Calculated properties

Sc5Co4Ni (space group P4/mmm), +2.4% uniaxial strain along [100]
functional: PBEsol
remark: without LO-TO splitting
highest phonon wavenumber at q = 0 (without LO–TO splitting): 307 cm-1